| crystal | symmetry | case | functional | remark | result |
|---|---|---|---|---|---|
| diffusion of the Al vacancy along the Σ3 (112)[1-10] symmetric tilt grain boundary in CsCl-type IrAl | - | - | PBEsol | not checked against measurements | ΔE_seg (reference: same defect in bulk IrAl, negative = segregation favored) 0.35 eV |
| an O vacancy near the interface of orthorhombic Hf0.5Zr0.5O2(100) on amorphous SiO2 | - | 5.9 Å into the orthorhombic Hf0.5Zr0.5O2 from interface 1, at a site bonded to 1 Hf + 2 Zr | r2SCAN | one site in one model; the same calculation in HSE06 missed its lab check | disproportionation energy U_eff for 2 D^q → D^(q+1) + D^(q−1), q = +1 0.51 eV; disproportionation energy U_eff for 2 D^q → D^(q+1) + D^(q−1), q = 0 0.87 eV; disproportionation energy U_eff for 2 D^q → D^(q+1) + D^(q−1), q = -1 0.13 eV |
| ZnTe | F-43m | interstitial Al | r2SCAN+rVV10 | this charge state isn't settled | minimum Al–Te interatomic distance in charge state +3 2.61 angstrom; minimum Al–Zn interatomic distance in charge state -1 2.49 angstrom |
| Si(100)-(2×1):H,OH with one of each on every dimer and all OH along the same edge of the row | - | surface Si atom (bonded to H and 2 Si, and to C of the adsorbate; 1.4 Å below the adsorbate-free surface's top heavy atom) beside reacted butanal (inserted into a surface Si-Si bond), surface coverage 0.85 nm⁻² | r2SCAN on r2SCAN+rVV10 geometries | other products may be lower | net Bader charge of the silicon atom in the ground state 1.32 e; q_Bader(Si) with the core hole (hole charge included) -0.02 e |
| F-terminated α-Al2O3(0001) (10.2 F/nm²) | - | reaction Al(OCH3)3* → Al vacancy + Al(OCH3)3(g) at a top Al atom (originally bonded to 3 F and 3 O), after surface restructuring, in a cell of 1.37 nm² | ωB97M-V//r2SCAN+rVV10 | not checked against measurements; the starting site has a lower form; the surface has many rebuilt forms, and lower ones may exist | desorption energy of the volatile etch product 6.89 eV |
| the gas-phase reaction Pt(CH3)3Cp → Pt(CH3)3 + Cp | - | - | r2SCAN-D4//PBE0-D3(BJ) | not checked against measurements | Δ_rH(298 K) 281.8 kJ mol⁻¹ |
| anion dissociation (RuCl(CO)3⁻ → Ru(CO)3 + Cl⁻, gas phase) | - | - | ωB97M-V//ωB97X-D3(BJ) | not checked against measurements; unsure, as CCSD(T) disagrees | dissociation energy at 0 K 2.64 eV |
| α-quartz SiO2 | - | interstitial Cr | DD-RSH-CAM | a lower state may be missing; less sure for a partly filled d or f shell; the host's gap may be too wide; this method missed its lab check | double donor level (+2/+1) above E_v 6.29 eV; double donor level (+2/+1) below E_c 4.63 eV; donor level (+1/0) above E_v 8.55 eV; donor level (+1/0) below E_c 2.38 eV; acceptor level (0/-1) above E_v 9.38 eV; acceptor level (0/-1) below E_c 1.54 eV |
| an adlayer of atomic B on Co(0001) | - | 0.85 nm² cell | r2SCAN+rVV10//rev-vdW-DF2 | not checked against measurements; lies above a mixture of thinner and denser layers in rev-vdW-DF2; its magnetic state may differ from rev-vdW-DF2's; may be far too high, as forms that rebuild the surface were set aside | mean formation energy per adsorbate at 12.9 per nm², against BH3(g) and H2(g) -1.06 eV |
| Σ13 (0001) twist grain boundary in hcp Ru | - | - | r2SCAN | not checked against measurements | W_sep referenced to bulk-cut surfaces after relaxation 4.54 J/m²; Griffith work of fracture of the perfect crystal on the boundary planes 5.69 J/m² |
| glassy AlN | - | reaction Al-N + NH3 → Al-NH2 + H-N of one molecule with one Al-N bond, at one 1.86 Å bond picked for a low product, with the attacked Al bonded to 4 N, and the leaving N to 4 Al at angles of 94°, 101° and 139° to the bond | rev-vdW-DF2 on r2SCAN+rVV10 geometries | not checked against measurements; a learned potential made the glass; other bonds change too; the search is unsure in glasses with a metal; includes a lasting rearrangement of the glass | pre-reaction complex (PRC) formation energy from the free gas molecule and the empty glass host 1.08 eV |
| TiN(111), with a full layer of O in the places of the next N, and H on one O in three versus amorphous SiO2 with 4.1 OH per nm² | - | initial uptake of HfCl4 after the inhibitor (dimethylamino)trimethylsilane (100 Pa; a full layer wherever it stays), precursor at 10 Pa | transition-state theory on rev-vdW-DF2//r2SCAN+rVV10 (no better than guessing on published processes) | this method missed its lab check on sticking probabilities; first steps on ideal surfaces, not a film's selectivity; one patch of a glass that a learned potential made; the slab has a lower form; this approach missed its lab check on selectivity; uptake on SiO2 may be too high; uptake on oxidised TiN is rough | log10 of the uptake rate on oxidised TiN over that on SiO2 at 150 °C 16.5; log10 of the uptake rate on oxidised TiN over that on SiO2 at 250 °C 14.3 |